Simulation summary

DFT-r2SCAN run on Gd2NiZn3 (No. 25) finished: D(E) averaged from about 0.4 eV below to about 0.4 eV above EF = 0.680 states/eV per atom, spin polarization near the Fermi level = 8.50 %, maximum local spin moment = 6.916 μB
rSCAN run on PtAg3 (No. 221) (remark: doubtful) finished: D(E) averaged from about 0.4 eV below to about 0.4 eV above EF = 0.258 states/eV per atom
TASK run on Ir3PtCo2 (P3m1) finished: D(E) averaged from about 0.4 eV below to about 0.4 eV above EF = 0.946 states/eV per atom, spin polarization near the Fermi level = -18.08 %, maximum local spin moment = 2.073 μB
AM05 run on LaRh2Si2N (No. 139) finished: D(E) averaged from about 0.4 eV below to about 0.4 eV above EF = 0.408 states/eV per atom
optPBE-vdW run on ScTiGe (P4/nmm) finished: D(E) averaged from about 0.4 eV below to about 0.4 eV above EF = 0.901 states/eV per atom
LAK run on KGaOTe (No. 25) (remark: doubtful: the k-mesh, or the interpolation on it, may be too coarse) finished: D(E) averaged from about 0.4 eV below to about 0.4 eV above EF = 0.164 states/eV per atom
vdW-DF-cx run on zircon-type YCrO4 finished: D(E) averaged from about 0.4 eV below to about 0.4 eV above EF = 0.415 states/eV per atom, spin polarization near the Fermi level = 92.52 %, maximum local spin moment = 0.847 μB
vdW-DF3-opt1 run on SrPt3B (No. 99) finished: D(E) averaged from about 0.4 eV below to about 0.4 eV above EF = 0.358 states/eV per atom